Calculated properties

When InGaF6 in R-3 is calculated with PBEsol (remark: doubtful), the hole mass (harmonic mean over directions) is 3.413 m_e.

When CsRbBr2F2 in I4mm, No. 107 is calculated with r²SCAN+D3(BJ), the hole mass (harmonic mean over directions) is 2.424 m_e.